Simulation summary

ordered Sc₀.₆Ga₀.₄N (C2/m, monoclinic) (at the lattice parameters of Sc₃Al₂N₅) was studied in PBE, where its static ε_r equals 66.7. spinel CdAl2S4 (Fd-3m) was studied in PBE, where its static ε_r equals 11.6. Within r²SCAN+D3(BJ)-ATM, w-BN (P63mc) is found to have a static ε_r of 6.8. Measurements on BN (cubic) find a static permittivity of 7.1 (polycrystal, 298 K, hot-pressed compact of crystallites, infrared reflectivity oscillator analysis). Within LDA, CsCaH₃ (Pm-3m, cubic) (under biaxial strain of +2% in the (111) plane, other dimensions fixed) is found to have a static ε_r of 9.8. Within PBEsol, Al2PAs (R3m) (+2.4% biaxial strain in the (0001) plane, other dimensions held) is found to have a static ε_r of 11.5. Within PBEsol, ordered ZnSe₀.₅S₀.₅ (P3m1, trigonal) (uniaxially strained by +1% along [11-20]) is found to have a static ε_r of 9.5. Within PBEsol, ordered MgS₀.₂₅Se₀.₂₅Te₀.₅ (P-42m, tetragonal) (biaxial ε_∥ = -1%, (001) plane) is found to have a static ε_r of 7.6. sulvanite-type Cu3TaS4 (P-43m) was studied in PBEsol, where its static ε_r equals 6.6. ordered Mg₀.₅Cd₀.₂₅Zn₀.₂₅S (R-3m, rhombohedral) was studied in PBEsol, where its static ε_r equals 26.5. Within PBEsol, ordered CsO₃I₀.₅Br₀.₅ (Cm, monoclinic) (biaxial ε_∥ = -1%, (001) plane) is found to have a static ε_r of 6.7. Within PBEsol, stishovite (SiO₂) (external pressure of 2 GPa) is found to have a static ε_r of 10.4. Experimentally, SiO2 (amorphous) at ambient pressure has a static permittivity of 3.9 (298 K). Within PBEsol, Ti₂N₂O (I4/mmm, tetragonal) (remark: doubtful) is found to have a static ε_r of 32.7. Within PBEsol, CaI2 (Pnnm) (+1.6% uniaxial strain along [010], other dimensions held) is found to have a static ε_r of 7.9. antifluorite K₂PtCl₆ (Fm-3m, cubic) was studied in PBEsol, where its static ε_r equals 8.4. Al3P2As (P3m1) was studied in r²SCAN+D3(BJ)-ATM, where its static ε_r equals 9.7. Within PBEsol, NaIO₂F₂ (Cmcm, orthorhombic) is found to have a static ε_r of 8.6. ordered Sc₀.₆In₀.₂Al₀.₂N (Cm, monoclinic) was studied in r²SCAN, where its static ε_r equals 42.4. c-BAs was studied in PBE, where its static ε_r equals 10.0. cubic BaZrO3 (Pm-3m) (started as Pm-3m) was studied in PBEsol, where its static ε_r equals 74.6. In the lab, BaZrO3 (Pm-3m) shows a static permittivity of 43 (perovskite, 298 K). cubic KBH₄ (F-43m, cubic) (uniaxially strained by -2% along [110]) was studied in PBE, where its static ε_r equals 5.2. Within PBEsol, α-NaH2N (Fddd) is found to have a static ε_r of 5.6. Sc3InGa2N6 (P3m1) (-2.4% biaxial strain in the (0001) plane) was studied in r²SCAN, where its static ε_r equals 36.6. Within r²SCAN+D3(BJ)-ATM, rock-salt NaCl (Fm-3m) is found to have a static ε_r of 5.3. Experiment gives NaCl (Fm-3m) a static permittivity of 5.85 (rock salt, slowly varying field). GaY₂N₃ (P3m1, trigonal) was studied in PBE (remark: doubtful), where its static ε_r equals 15.4.